First-principles data

Q: What does PBEsol on rescaled r2SCAN geometries give for brittle cleavage along a (111) sheet of Li solutes occupying Ir lattice sites in iridium (Ir) (Fm3̄m) (Li areal density 3.91 nm⁻², i.e. 1 per 4 in-plane primitive cells, uncharged cell, interlayer spacing 2.22 Å at the cut) (remark: not checked against measurements)?
A: The relaxed work of separation (both faces together) is 5.28 J/m².

Task: estimate the r2SCAN+rVV10 on rescaled PBEsol geometries result for brittle cleavage along a (100) sheet of Sn solutes occupying Fe lattice sites in iron (Fe) (Im3̄m) (Sn areal density 3.22 nm⁻², i.e. 1 per 4 in-plane primitive cells, uncharged cell, interlayer spacing 1.39 Å at the cut) (remark: not checked against measurements).
Answer: relaxed work of separation (both faces together) 4.50 J/m²

Task: estimate the PBEsol on rescaled r2SCAN geometries result for cleavage fracture on (111) planes in iron monoaluminide (FeAl) (Pm3̄m) (cleaved with a step, in-plane cell dimensions 4.02 × 6.96 Å) (remark: not checked against measurements).
Answer: relaxed work of separation (both faces together, for the lowest structure found in r2SCAN) 5.67 J/m²

Task: estimate the RPBE on rescaled r2SCAN geometries result for cleavage fracture on (110) planes in NiGa (Pm3̄m) (separated between two adjacent mixed Ni–Ga layers, originally 2.03 Å apart) (remark: not checked against measurements).
Answer: relaxed work of separation (both faces together, in the 1×1 cell) 1.703 J/m², rigid work of separation (both faces together, unrelaxed) 1.959 J/m² and peak traction (in rigid separation, estimated at r2SCAN's peak opening) 15.8 GPa